Computed values

crystal	symmetry	case	method	remark	result
monoclinic HfO2	P21/c	F on O's site next to N on O's site, charge +1, spin 1/2, on the O site with 3 Hf at a mean 2.08 Å and the O site with 3 Hf at a mean 2.08 Å, about C1 symmetry, nucleus: O with 3 Hf at 2.03 to 2.15 Å, 2.72 Å from the atom with the most spin	r2SCAN on HSE06 geometries	this charge is never the stable one	¹⁷O quadrupole coupling constant 0.89 MHz; Voronoi atomic spin population ρ 0.049 electrons
quartz (SiO₂)	P3₂21	As at the Si position next to Al at the Si position, charge -1, spin 1/2, about C1 symmetry, nucleus: O with 2 Si at 1.62 Å, 4.19 Å from the atom with the most spin	r2SCAN on HSE06 geometries	this charge is never the stable one	¹⁷O quadrupole coupling constant -4.70 MHz; Voronoi atomic spin population ρ 0.015 electrons
bixbyite In₂O₃	-	N at the O position, charge +3, spin 1, about C1 symmetry, nucleus: O with 1 N at 1.26 Å and 1 In at 2.37 Å, 1.26 Å from the atom with the most spin	r2SCAN on HSE06 geometries	-	¹⁷O quadrupole coupling constant -7.47 MHz; Voronoi atomic spin population ρ 0.572 electrons
alpha-Al2O3	R-3c	interstitial O next to interstitial O, charge +1, spin 1/2, about C1 symmetry, nucleus: O with 1 O at 1.33 Å and 2 Al at 1.82 to 2.16 Å, 1.33 Å from the atom with the most spin	r2SCAN on HSE06 geometries	-	¹⁷O quadrupole coupling constant -15.6 MHz; Voronoi atomic spin population ρ 0.245 electrons
β-Ga₂O₃	-	Co at the Ga position, charge +1, spin 1/2, on the Ga site with 6 O at a mean 2.00 Å, about Cs symmetry, nucleus: O with 1 Co at 1.90 Å and 3 Ga at 1.90 to 2.13 Å, 1.9 Å from the atom with the most spin	r2SCAN on HSE06 geometries	-	¹⁷O quadrupole coupling constant -4.11 MHz; Voronoi atomic spin population ρ -0.008 electrons
HfZrO₄	Pc	Ti at the Hf position, polar orthorhombic phase, Hf and Zr in alternate (001) planes, charge -2, spin 1, about C1 symmetry, nucleus: O with 2 Zr at 2.09 to 2.21 Å, 1 Hf at 2.13 Å and 1 Ti at 2.26 Å, 2.26 Å from the atom with the most spin	r2SCAN on HSE06 geometries	-	¹⁷O quadrupole coupling constant -1.34 MHz; Voronoi atomic spin population ρ 0.035 electrons
B4 ZnO	-	N interstitial, charge +2, spin 1/2, about Cs symmetry, nucleus: O with 4 Zn at 1.93 to 1.97 Å, 2.71 Å from the atom with the most spin, mean of 2 alike	DD-PBE0 on HSE06 geometries	this charge is never the stable one; the sign means little, as η is near 1	¹⁷O quadrupole coupling constant -1.88 MHz
anatase TiO₂	-	Cu at the Ti position, charge 0, spin 3/2, about C2v symmetry, nucleus: O with 2 Ti at 1.92 Å and 1 Cu at 1.97 Å, 1.97 Å from the atom with the most spin	r2SCAN on HSE06 geometries	a lower, rearranged state exists; the sign means little, as η is near 1	¹⁷O quadrupole coupling constant -3.51 MHz